Calculated properties

r²SCAN ΔSCF on r²SCAN+rVV10 geometries predicts that a Zn atom (in C2H5Zn; bonded to C, and to 2 O of the surface) of the adsorbed product of the step O-H* + ZnEt2 → O-ZnEt* + C2H6 on chlorinated α-Al2O3(0001), with 5.1 terminal Cl and 5.1 bridging OH per nm² (coverage 0.73 per nm²) (remark: its lab check passed, but had no case like this; its calibration, in a metal, may not carry over; the product may have lower forms) has a core-level Zn 2p3/2 binding energy (from the vacuum level of the adsorbate-free surface, calibrated to one measured line) of 1028.94 eV.

HSE06 on r²SCAN geometries gives an O atom (bonded to 3 In and 1 Zn; 2.81 Å from the defect) at interstitial H (charge +1; as a hydroxyl; nearest metals Zn at 2.2 Å, In at 2.5 Å, Zn at 2.5 Å, In at 2.5 Å and In at 2.6 Å) in a-In–Ga–Zn–O with cation ratio In:Ga:Zn = 5:1:6 (remark: such values missed their lab check; a learned potential made the glass) a quadrupole coupling C_Q of ¹⁷O of 1.72 MHz.